Simulation summary

Formula	Symmetry	Theory	Remark	Hole mass (harmonic mean over directions) [m_e]
orthorhombic Hf3Pb2BaO9	Cmmm	r²SCAN	doubtful	1.698